[DD-PBE0 on HSE06 geometries] wurtzite AlN in P63mc, Y on Al's site next to interstitial N, charge +1, spin 1, about C1 symmetry, nucleus: N with 4 Al at 1.85 to 1.91 Å, 3.61 Å from the atom with the most spin: ¹⁴N Fermi contact hyperfine constant = 3.00 MHz, axial part b of the ¹⁴N hyperfine interaction (A∥ = a_iso + 2b) = 0.88 MHz, ¹⁴N nuclear quadrupole coupling constant = -0.48 MHz, spin density integrated over the atom's Voronoi cell = 0.033 electrons